Within r²SCAN, the neutral point defect Va$_{\mathrm{Ag}}$ in InAgScY (F$\bar{4}$3m) (supercell of 32 atoms) is found to have an average outward breathing displacement of the defect's nearest neighbours of -0.018 Å and a largest displacement magnitude among host-lattice atoms of 0.060 Å. Within r²SCAN, the neutral point defect Va$_{\mathrm{Al}}$ in Al$_2$GaAs$_2$Sb (Imm2) (supercell of 30 atoms) is found to have an average outward breathing displacement of the defect's nearest neighbours of -0.157 Å and a largest displacement magnitude among host-lattice atoms of 0.282 Å. Within r²SCAN, the neutral point defect Va$_{\mathrm{N}}$ (site 1 of 3) in Zr$_4$N$_3$ (R3m) (supercell of 28 atoms) is found to have an average outward breathing displacement of the defect's nearest neighbours of 0.044 Å and a largest displacement magnitude among host-lattice atoms of 0.078 Å. Within r²SCAN, the neutral point defect Cu$_{\mathrm{Pt}}$ in Cu$_5$NiPt$_2$ (Pmmm) (supercell of 32 atoms) is found to have an average outward breathing displacement of the defect's nearest neighbours of -0.036 Å and a largest displacement magnitude among host-lattice atoms of 0.041 Å. The neutral point defect Hf$_{\mathrm{Bi}}$ in HfBiCuS$_4$ (Imma) (supercell of 28 atoms) was studied in r²SCAN, where its average outward breathing displacement of the defect's nearest neighbours equals -0.197 Å and its largest displacement magnitude among host-lattice atoms equals 0.220 Å. Within HSE06, the neutral point defect Si$_{\mathrm{Ge}}$ in HfGe$_2$SiO$_8$ (C2/m) (supercell of 24 atoms) is found to have an average outward breathing displacement of the defect's nearest neighbours of -0.065 Å and a largest displacement magnitude among host-lattice atoms of 0.087 Å. A neutral Na-on-K antisite in K2NaIrCl6 (I4/m) (30-atom cell) was studied in r²SCAN, where its average outward breathing displacement of the defect's nearest neighbours equals -0.046 Å and its largest displacement magnitude among host-lattice atoms equals 0.619 Å. A neutral W vacancy (site 2 of 4) in VW7 (P4/mmm) (32-atom cell) was studied in r²SCAN, where its average outward breathing displacement of the defect's nearest neighbours equals -0.041 Å and its largest displacement magnitude among host-lattice atoms equals 0.041 Å. Within r²SCAN, the neutral point defect Va$_{\mathrm{N}}$ (site 2 of 2) in TiHf$_5$C$_2$N$_4$ (P$\bar{3}$m1) (supercell of 36 atoms) is found to have an average outward breathing displacement of the defect's nearest neighbours of 0.033 Å and a largest displacement magnitude among host-lattice atoms of 0.047 Å. Within r²SCAN, the neutral point defect Va$_{\mathrm{Te}}$ (next to 6 Pb) in SnPb$_3$Se$_2$Te$_2$ (R3m) (supercell of 32 atoms) is found to have an average outward breathing displacement of the defect's nearest neighbours of -0.158 Å and a largest displacement magnitude among host-lattice atoms of 0.421 Å. A neutral Ge-on-Co antisite in Fe6CoGe (P4/mmm) (32-atom cell) was studied in GGA-PBEsol, where its average outward breathing displacement of the defect's nearest neighbours equals 0.036 Å and its largest displacement magnitude among host-lattice atoms equals 0.038 Å. Within HSE06, a neutral Ga-on-In antisite in InGa4Al3N8 (Pm) (64-atom cell) is found to have an average outward breathing displacement of the defect's nearest neighbours of -0.149 Å and a largest displacement magnitude among host-lattice atoms of 0.156 Å. The neutral point defect Va$_{\mathrm{Mo}}$ in MoV$_4$Zr (F$\bar{4}$3m) (supercell of 24 atoms) was studied in r²SCAN (remark: doubtful: the result may have an error that comes from the set-up or the analysis), where its average outward breathing displacement of the defect's nearest neighbours equals 0.076 Å. Within r²SCAN, the neutral point defect Va$_{\mathrm{In}}$ in In$_3$NiPt$_2$La$_3$ (P31m) (supercell of 27 atoms) is found to have an average outward breathing displacement of the defect's nearest neighbours of 0.018 Å and a largest displacement magnitude among host-lattice atoms of 0.195 Å. Within r2SCAN+D3(BJ), a neutral vanadium-on-Nb antisite (site 2 of 2) in VWNb$_2$S$_8$ (Pmm2) (supercell of 24 atoms) is found to have an average outward breathing displacement of the defect's nearest neighbours of -0.055 Å and a largest displacement magnitude among host-lattice atoms of 0.057 Å. The neutral point defect Va$_{\mathrm{Ge}}$ (next to 3 C and 1 Si) in GeSi$_3$C (Cm) (supercell of 40 atoms) was studied in r²SCAN, where its average outward breathing displacement of the defect's nearest neighbours equals 0.161 Å and its largest displacement magnitude among host-lattice atoms equals 0.401 Å.